Calculated properties

Task: estimate the r2SCAN+rVV10 result for Mn$_4$Ca$_2$As$_3$P (space group P$\bar{3}$m1).
Answer: maximum local moment m$_{max}$ 3.99 μ_B, J$_s$ 0.00 T and energy of the lowest non-ferromagnetic order relative to the ferromagnetic state -359 meV per magnetic atom

Task: estimate the DFT-r2SCAN result for La2CdTl (space group Fm-3m).
Answer: maximum local moment m$_{max}$ 0.22 μ_B, J$_s$ 0.09 T, absolute spin polarisation at the Fermi level 8 % and energy of the lowest non-ferromagnetic order relative to the ferromagnetic state 22 meV per magnetic atom

Task: estimate the DFT-r2SCAN result for Ni$_3$Co$_2$B$_4$ (space group Immm).
Answer: maximum local moment m$_{max}$ 0.97 μ_B, J$_s$ 0.00 T, absolute spin polarisation at the Fermi level 0.0 % and energy of the lowest non-ferromagnetic order relative to the ferromagnetic state -4 meV per magnetic atom

Task: estimate the DFT-PBEsol result for ThCo2H6 (space group P6/mmm) (remark: the magnetic order is undecided).
Answer: maximum local moment m$_{max}$ 0.49 μ_B, J$_s$ 0.17 T, absolute spin polarisation at the Fermi level 66 % and energy of the lowest non-ferromagnetic order relative to the ferromagnetic state 2 meV per magnetic atom

Task: estimate the DFT-r2SCAN result for MnNiSbAs (space group P3m1).
Answer: maximum local moment m$_{max}$ 3.72 μ_B, J$_s$ 0.00 T, absolute spin polarisation at the Fermi level 0.0 % and energy of the lowest non-ferromagnetic order relative to the ferromagnetic state -48 meV per magnetic atom

Task: estimate the DFT-r2SCAN result for hexagonal Ag$_2$O (space group P$\bar{3}$m1) (remark: the magnetic order is undecided).
Answer: maximum local moment m$_{max}$ 0.24 μ_B, J$_s$ 0.09 T, absolute spin polarisation at the Fermi level 44 % and energy of the lowest non-ferromagnetic order relative to the ferromagnetic state 1 meV per magnetic atom

Task: estimate the DFT-r2SCAN result for Ti$_2$Cr$_2$CN$_3$ (space group P4/mmm).
Answer: maximum local moment m$_{max}$ 2.10 μ_B, J$_s$ 0.00 T, absolute spin polarisation at the Fermi level 0.0 % and energy of the lowest non-ferromagnetic order relative to the ferromagnetic state -33.1 meV per magnetic atom

Q: What does DFT-r2SCAN give for AlFe$_3$H (space group Pm$\bar{3}$m)?
A: The maximum local moment m$_{max}$ is 2.36 μ_B, the J$_s$ is 1.68 T, the absolute spin polarisation at the Fermi level is 21 % and the energy of the lowest non-ferromagnetic order relative to the ferromagnetic state is 115.7 meV per magnetic atom.

Q: What does r2SCAN+U give for FeLa$_2$LiO$_6$ (space group R$\bar{3}$)?
A: The maximum local moment m$_{max}$ is 2.65 μ_B, the J$_s$ is 0.00 T and the energy of the lowest non-ferromagnetic order relative to the ferromagnetic state is -9 meV per magnetic atom.

Task: estimate the DFT-r2SCAN result for OsRhO$_4$ (space group Cmmm).
Answer: maximum local moment m$_{max}$ 0.20 μ_B, J$_s$ 0.00 T, absolute spin polarisation at the Fermi level 0.0 % and energy of the lowest non-ferromagnetic order relative to the ferromagnetic state -7.9 meV per magnetic atom

Task: estimate the r2SCAN+rVV10 result for ZrNbTe2I2 (space group Imm2).
Answer: maximum local moment m$_{max}$ 0.69 μ_B, J$_s$ 0.00 T and energy of the lowest non-ferromagnetic order relative to the ferromagnetic state -71 meV per magnetic atom

Q: What does r2SCAN+rVV10 give for IrBa$_3$N$_3$ (space group P6$_3$/m)?
A: The maximum local moment m$_{max}$ is 0.18 μ_B, the J$_s$ is 0.00 T and the absolute spin polarisation at the Fermi level is 0.0 %.

Q: What does DFT-r2SCAN give for Ni$_2$SrKP$_2$ (space group P$\bar{3}$m1) (remark: the magnetic order is undecided)?
A: The maximum local moment m$_{max}$ is 0.35 μ_B, the J$_s$ is 0.10 T, the absolute spin polarisation at the Fermi level is 42 % and the energy of the lowest non-ferromagnetic order relative to the ferromagnetic state is 0.0 meV per magnetic atom.

Q: What does DFT-r2SCAN give for CrScC$_2$ (space group P6$_3$/mmc)?
A: The maximum local moment m$_{max}$ is 1.20 μ_B, the J$_s$ is 0.00 T, the absolute spin polarisation at the Fermi level is 0.0 % and the energy of the lowest non-ferromagnetic order relative to the ferromagnetic state is -70 meV per magnetic atom.

Task: estimate the DFT-r2SCAN result for MnNi3N (space group Pm-3m).
Answer: maximum local moment m$_{max}$ 4.13 μ_B, J$_s$ 1.19 T, absolute spin polarisation at the Fermi level 67 % and energy of the lowest non-ferromagnetic order relative to the ferromagnetic state 56.7 meV per magnetic atom

Q: What does DFT-r2SCAN give for LuY3ZrIn3 (space group P-31m)?
A: The maximum local moment m$_{max}$ is 0.55 μ_B, the J$_s$ is 0.00 T, the absolute spin polarisation at the Fermi level is 0.0 % and the energy of the lowest non-ferromagnetic order relative to the ferromagnetic state is -18 meV per magnetic atom.

Q: What does DFT-r2SCAN give for Li$_3$K$_2$Sb (space group P3m1)?
A: The maximum local moment m$_{max}$ is 0.05 μ_B, the J$_s$ is 0.01 T, the absolute spin polarisation at the Fermi level is 16 % and the energy of the lowest non-ferromagnetic order relative to the ferromagnetic state is 27.7 meV per magnetic atom.

Task: estimate the DFT-r2SCAN result for MoMnN$_2$ (space group Pbcm).
Answer: maximum local moment m$_{max}$ 3.81 μ_B, J$_s$ 0.00 T and energy of the lowest non-ferromagnetic order relative to the ferromagnetic state -307 meV per magnetic atom

Q: What does DFT-r2SCAN give for Rh$_2$MoHfGe$_2$ (space group P2$_1$/m)?
A: The maximum local moment m$_{max}$ is 0.40 μ_B, the J$_s$ is 0.05 T, the absolute spin polarisation at the Fermi level is 25 % and the energy of the lowest non-ferromagnetic order relative to the ferromagnetic state is 1 meV per magnetic atom.

Task: estimate the r2SCAN+rVV10 result for Lu$_4$NH$_4$ (space group R$\bar{3}$m).
Answer: maximum local moment m$_{max}$ 0.06 μ_B, J$_s$ 0.06 T and absolute spin polarisation at the Fermi level 13 %

Q: What does DFT-r2SCAN give for PdV$_2$ (space group P4/nmm)?
A: The maximum local moment m$_{max}$ is 1.00 μ_B, the J$_s$ is 0.00 T, the absolute spin polarisation at the Fermi level is 0.0 % and the energy of the lowest non-ferromagnetic order relative to the ferromagnetic state is -13 meV per magnetic atom.

Q: What does DFT-r2SCAN give for Ca2WH7 (space group C2/m)?
A: The maximum local moment m$_{max}$ is 0.24 μ_B and the J$_s$ is 0.11 T.

Q: What does DFT-r2SCAN give for AgPtCs (space group P4/mmm) (remark: the magnetic order is undecided)?
A: The maximum local moment m$_{max}$ is 0.21 μ_B, the J$_s$ is 0.03 T, the absolute spin polarisation at the Fermi level is 66 % and the energy of the lowest non-ferromagnetic order relative to the ferromagnetic state is 0.6 meV per magnetic atom.

Q: What does DFT-r2SCAN give for Ti$_4$Sr$_3$P$_2$O$_6$ (space group P4/mbm) (remark: the magnetic order is undecided)?
A: The maximum local moment m$_{max}$ is 0.36 μ_B, the J$_s$ is 0.05 T, the absolute spin polarisation at the Fermi level is 20 % and the energy of the lowest non-ferromagnetic order relative to the ferromagnetic state is 0.5 meV per magnetic atom.

Q: What does DFT-r2SCAN give for Bi$_2$TcZr$_6$ (space group P$\bar{6}$2m) (remark: the magnetic order is undecided)?
A: The maximum local moment m$_{max}$ is 0.13 μ_B, the J$_s$ is 0.03 T, the absolute spin polarisation at the Fermi level is 30 % and the energy of the lowest non-ferromagnetic order relative to the ferromagnetic state is 3 meV per magnetic atom.

Task: estimate the DFT-r2SCAN result for Tc$_2$CaSi$_2$ (space group I4/mmm).
Answer: maximum local moment m$_{max}$ 0.70 μ_B, J$_s$ 0.00 T, absolute spin polarisation at the Fermi level 0.0 % and energy of the lowest non-ferromagnetic order relative to the ferromagnetic state -6 meV per magnetic atom

Task: estimate the DFT-r2SCAN result for IrPtBa$_2$N$_2$ (space group C2/m) (remark: the magnetic order is undecided).
Answer: maximum local moment m$_{max}$ 0.12 μ_B, J$_s$ 0.02 T, absolute spin polarisation at the Fermi level 4 % and energy of the lowest non-ferromagnetic order relative to the ferromagnetic state 0.0 meV per magnetic atom

Q: What does DFT-r2SCAN give for Ru2TiSb (space group I4/mmm) (remark: the magnetic order is undecided)?
A: The maximum local moment m$_{max}$ is 0.47 μ_B, the J$_s$ is 0.19 T, the absolute spin polarisation at the Fermi level is 89 % and the energy of the lowest non-ferromagnetic order relative to the ferromagnetic state is 2 meV per magnetic atom.

Q: What does DFT-r2SCAN give for MnHgS$_2$ (space group P$\bar{4}$m2)?
A: The maximum local moment m$_{max}$ is 4.14 μ_B, the J$_s$ is 0.00 T and the energy of the lowest non-ferromagnetic order relative to the ferromagnetic state is -95 meV per magnetic atom.

Q: What does r2SCAN+rVV10 give for YSrSb (space group I4/mmm) (remark: the magnetic order is undecided)?
A: The maximum local moment m$_{max}$ is 0.38 μ_B, the J$_s$ is 0.09 T, the absolute spin polarisation at the Fermi level is 47 % and the energy of the lowest non-ferromagnetic order relative to the ferromagnetic state is 3 meV per magnetic atom.

Q: What does r2SCAN+rVV10 give for Zr$_2$LuN (space group P3m1)?
A: The maximum local moment m$_{max}$ is 0.23 μ_B, the J$_s$ is 0.04 T, the absolute spin polarisation at the Fermi level is 70 % and the energy of the lowest non-ferromagnetic order relative to the ferromagnetic state is 5 meV per magnetic atom.

Q: What does DFT-r2SCAN give for CaCu5-type Ni$_5$Y?
A: The maximum local moment m$_{max}$ is 0.51 μ_B, the J$_s$ is 0.28 T, the absolute spin polarisation at the Fermi level is 52 % and the energy of the lowest non-ferromagnetic order relative to the ferromagnetic state is 28 meV per magnetic atom.